Compound  Case  Functional  Remark  W$_{sep}$ (weakest cleavage plane) [J/m^2]
fcc Rh(111)/O/fcc Rh(111) junction with 3.6 O atoms per nm²  listed from the bottom up, close-packed rows parallel, the two leads aligned  DFT-PBEsol  the same calculation in r2SCAN missed its lab check; an idealized interface  3.58